DFT results

| compound | symmetry | method | result |
|---|---|---|---|
| monoclinic RuO(SO$_4$) | #15 | DFT-r2SCAN | bulk modulus 89 GPa |
| monoclinic AgAsO$_3$ | #15 | DFT-HSE06 | calculated least direct gap 2.51 eV; calculated band gap with spin-orbit coupling 2.26 eV |